Calculations on the Lu2FeAl3 (20-25) surface in R-3m, no. 166 with r2SCAN yield a surface energy σ of 1.6 J/m².

With r²SCAN+rVV10, against HSE06's band edges, we obtain for substitutional chlorine on the sulfur site in Bi2Se2S in Pnma, no. 62 a depth of the donor charge transition level from the CBM of 0.04 eV, an acceptor ionization energy of 1.50 eV and a depth ΔE of the deepest defect level from the closer of Ec and Ev of 0.04 eV.

With r2SCAN, we obtain for Nd2CoC in Immm a V/N of 23 Å3/atom.

Calculations on the YAsTe3 (001) surface in P21/m, no. 11 with r²SCAN+rVV10 yield an ionization potential (IP) of 5.4 eV.

Calculations on the Sr3Zn4Ge4 (017) surface in Immm, no. 71 with r2SCAN yield a work function of 3.6 eV.

Calculations on the (310) surface of Bi2SiO5 in Cmc21 with band alignment in G0W0 (on r²SCAN's bands) yield a quasiparticle ionisation energy (IE) from G_0W_0 of 7.86 eV and a depth of the G0W0 conduction band minimum below the vacuum level at the most stable surface of 3.34 eV.

With r2SCAN, we obtain for CaAu in Cmcm, no. 63 a ρ_calc of 7.81 g cm⁻³, a decomposition energy (negative if stable) of -43 meV/atom, a cohesive energy Ec of 3.60 eV per atom and a D(EF) of 0.63 per eV per atom.

Calculations on CaNiGe in P4/nmm, no. 129 with r2SCAN yield a particle elongation (Gibbs–Wulff construction) of 1, an equilibrium morphology flatness of 1.73, a fraction of the Wulff shape covered by the predominant {hkl} family of 42 %, a mean surface energy of the equilibrium morphology of 0.77 J/m², a 5 nm particle formation energy of -0.436 eV per atom and a sphericity of the Wulff shape of 0.86.